DFT results

Within r2SCAN, Be4SiP4 (110) [P-43m, No. 215] is found to have an IP of 5.2 eV.